Compound  Space group  expt.  Method  Result
FeSi2  Fm-3m  FeSi2 (β, orthorhombic, Cmce): density = 4.93 g/cm³ (X-ray)  r2SCAN  theoretical density 4.80 g/cc; decomposition energy (negative if stable) 205 meV/atom; E_coh 4.75 eV/atom; Fermi-level density of states 0.76 per eV per atom
PrFeSi  P4/nmm  -  r2SCAN  theoretical density 6.21 g/cc; decomposition energy (negative if stable) 67 meV/atom; Fermi-level density of states 0.68 per eV per atom
Ba2CoWO6  Fm-3m  -  r2SCAN+U  theoretical density 7.59 g/cc; decomposition energy (negative if stable) -44 meV/atom
Sm3Sc3Pd2Au  P-62m  -  r2SCAN  theoretical density 7.65 g/cc; decomposition energy (negative if stable) 35 meV/atom; Fermi-level density of states 0.80 per eV per atom
BaAg2As2  I4/mmm  -  PBE  theoretical density 6.97 g/cc; decomposition energy (negative if stable) 1 meV/atom; E_coh 3.08 eV/atom; Fermi-level density of states 0.42 per eV per atom
ZrBrCl  P-3m1  -  r2SCAN+D4  theoretical density 4.84 g/cc; decomposition energy (negative if stable) 10 meV/atom
YBiCl6  R-3  -  r2SCAN+rVV10  theoretical density 3.80 g/cc; E_coh 3.78 eV/atom
Lu3SbS6  R3  -  r2SCAN+rVV10  theoretical density 5.85 g/cc; decomposition energy (negative if stable) 50 meV/atom; E_coh 5.28 eV/atom
LaRuSi3  I4mm  -  r2SCAN  theoretical density 5.94 g/cc; decomposition energy (negative if stable) 4 meV/atom; E_coh 5.58 eV/atom; Fermi-level density of states 0.37 per eV per atom
InOF (indium oxide fluoride)  Fddd  density = 6.6 g/cm³  r2SCAN  theoretical density 6.57 g/cc; decomposition energy (negative if stable) -24 meV/atom; E_coh 4.34 eV/atom
Bi2O3 (bismuth trioxide)  P-3m1  Bi2O3 (P21/c): cohesive energy = 1735.6 kJ/mol (298.15 K, enthalpy of atomisation at 298 K); Bi2O3 (α (bismite), P21/c): density = 9.371 g/cm³ (298 K, X-ray density)  r2SCAN+rVV10  theoretical density 10.22 g/cc; decomposition energy (negative if stable) 89 meV/atom; E_coh 3.98 eV/atom
B2 sodium fluoride  -  NaF (Fm-3m): density = 2.806 g/cm³, cohesive energy = 181.9 kcal/mol  r2SCAN  theoretical density 3.20 g/cc; decomposition energy (negative if stable) 143 meV/atom; E_coh 3.79 eV/atom